First-principles data

compound, space group, system, functional, remark, result, experiment
KSrHf2O6, P4/mmm, on the lattice of KSrNb2O6, GGA-PBEsol, doubtful, density of states within about 0.2 eV of the Fermi level 0.675 states/eV per atom, -
Ta2ZrSi2C5, P3m1, on the lattice of Ta2TiSi2C5, GGA-PBEsol, -, density of states within about 0.2 eV of the Fermi level 0.371 states/eV per atom, -
Sr2RhAg, P4/mmm, -, TM, doubtful, density of states within about 0.2 eV of the Fermi level 0.291 states/eV per atom, -
PdNiSn4, P4/mmm, under an applied pressure of 6 GPa, LDA (VWN), -, density of states within about 0.2 eV of the Fermi level 0.419 states/eV per atom, -
L12 TiCo3, -, "+2.4% (110) biaxial strain, out-of-plane dimension fixed", LAK, doubtful, density of states within about 0.2 eV of the Fermi level 0.620 states/eV per atom; mean Fermi velocity 2.992 10⁵ m/s; spin polarisation near the Fermi level -81.52 %; largest spin moment on one atom 1.469 μB, -
W2GaC, P63/mmc, at 3 GPa, HSE12, -, density of states within about 0.2 eV of the Fermi level 0.378 states/eV per atom, -
Mn2As, P4/nmm, -, PBEsol+SOC, -, "density of states within about 0.2 eV of the Fermi level 0.612 states/eV per atom; largest spin moment on one atom 2.882 μB; largest orbital moment on one atom, in size 0.023 μB", "ordered moment 3.7 μB (tetragonal, powder, for Mn, Mn(I) site, neutron diffraction)"
Ta3Ru4Cu, Pmmm, -, GGA-PBEsol, -, density of states within about 0.2 eV of the Fermi level 0.358 states/eV per atom, -
ordered CaCuSi0.5Ge0.5, P-6m2, -, vdW-DF-cx, doubtful: it relaxed to a cell whose proportions differ from the given one's by over 8%, density of states within about 0.2 eV of the Fermi level 0.730 states/eV per atom, -
Sc2SeS, R-3m, -, DFT-LDA, -, density of states within about 0.2 eV of the Fermi level 0.481 states/eV per atom; mean Fermi velocity 4.434 10⁵ m/s, -
FeIr7, Fm-3m, -, DFT-LDA, not the ground state; doubtful, density of states within about 0.2 eV of the Fermi level 1.081 states/eV per atom, -
AuB, P-3m1, -, DFT-LDA, -, density of states within about 0.2 eV of the Fermi level 0.370 states/eV per atom; mean Fermi velocity 7.977 10⁵ m/s, -
Fe2Co3Sn, P-3m1, -, HSEsol, -, density of states within about 0.2 eV of the Fermi level 0.118 states/eV per atom; spin polarisation near the Fermi level 93.51 %; shear modulus (Hill average) 104.7 GPa; Young's modulus (Hill average) 264.7 GPa; elastic constant C11 347.5 GPa; elastic constant C12 114.9 GPa, -
CaSc2Te3, P-3m1, -, GGA-PBEsol, -, density of states within about 0.2 eV of the Fermi level 0.462 states/eV per atom; shear modulus (Hill average) 29.65 GPa; Young's modulus (Hill average) 76.00 GPa; elastic constant C11 95.79 GPa; elastic constant C12 35.03 GPa; elastic constant C13 43.45 GPa, -
NiAlGe, F-43m, under an applied pressure of 16 GPa, DFT-LDA, -, density of states within about 0.2 eV of the Fermi level 0.304 states/eV per atom; mean Fermi velocity 9.523 10⁵ m/s, -
FrAgF5, C2/m, -, r²SCAN+D3(BJ), -, density of states within about 0.2 eV of the Fermi level 0.074 states/eV per atom, -
PdAg8, I4/mmm, -, DFT-LDA, -, density of states within about 0.2 eV of the Fermi level 0.255 states/eV per atom, -
LaZn, Pm-3m, in the LuZn lattice, GGA-PBEsol, -, density of states within about 0.2 eV of the Fermi level 0.839 states/eV per atom; mean Fermi velocity 5.714 10⁵ m/s, -
NbRuN2, Pmc21, -, HSE06 hybrid DFT, -, density of states within about 0.2 eV of the Fermi level 0.251 states/eV per atom, -
Rb2CrBr4, I4/mmm, -, r²SCAN+rVV10, -, density of states within about 0.2 eV of the Fermi level 0.119 states/eV per atom; spin polarisation near the Fermi level 100 %; largest spin moment on one atom 3.753 μB, -
Ba2RhPd, R3m, -, optB88-vdW, -, density of states within about 0.2 eV of the Fermi level 0.645 states/eV per atom; mean Fermi velocity 2.716 10⁵ m/s, -
Mg3AgCu2, P-3m1, -, AM05, -, density of states within about 0.2 eV of the Fermi level 0.304 states/eV per atom, -
TaNi5, Cmmm, -, OFR2, -, density of states within about 0.2 eV of the Fermi level 0.828 states/eV per atom, -
Zr4CN, Cmmm, "biaxial ε∥ = -2%, (010) plane", TPSS, -, "density of states within about 0.2 eV of the Fermi level 0.617 states/eV per atom; energy relative to the unstrained cell 16.01 meV/atom; mean in-plane stress, positive in tension -7.870 GPa", -
Co2Al2Ge, P-3m1, -, optB88-vdW, -, density of states within about 0.2 eV of the Fermi level 0.643 states/eV per atom, -
Rh2Pd3, I4/mmm, on the lattice of Rh2Ni3, GGA-PBEsol, -, density of states within about 0.2 eV of the Fermi level 1.270 states/eV per atom, -
Ir5Pt, Cmmm, -, r2SCAN meta-GGA, -, density of states within about 0.2 eV of the Fermi level 0.991 states/eV per atom, -
VSiW, I4mm, -, HSE06 hybrid DFT, -, density of states within about 0.2 eV of the Fermi level 0.649 states/eV per atom; mean Fermi velocity 4.895 10⁵ m/s; shear modulus (Hill average) 101.7 GPa; Young's modulus (Hill average) 268.1 GPa; elastic constant C11 351.9 GPa; elastic constant C12 166.1 GPa, -
CrFeIr2, I-4m2, -, GGA-PBEsol, doubtful, density of states within about 0.2 eV of the Fermi level 1.070 states/eV per atom; mean Fermi velocity 3.449 10⁵ m/s; largest spin moment on one atom 1.333 μB, -
Ir2NiAgAl4, Cmmm, -, vdW-DF2, -, density of states within about 0.2 eV of the Fermi level 0.320 states/eV per atom, -
InVO2, R-3m, [0001]–[1-100] shear strain: +1.5%, r2SCAN meta-GGA, -, density of states within about 0.2 eV of the Fermi level 0.522 states/eV per atom; mean Fermi velocity 1.926 10⁵ m/s; spin polarisation near the Fermi level 77.98 %; largest spin moment on one atom 1.550 μB; energy relative to the unstrained cell 0.306 meV/atom; shear stress 0.504 GPa, -
Zn3CoN, P4/mmm, uniaxially strained by -2% along [001], r2SCAN meta-GGA, -, "density of states within about 0.2 eV of the Fermi level 0.257 states/eV per atom; spin polarisation near the Fermi level -7.89 %; largest spin moment on one atom 0.857 μB; energy relative to the unstrained cell 4.587 meV/atom; uniaxial stress, positive in tension -6.021 GPa", -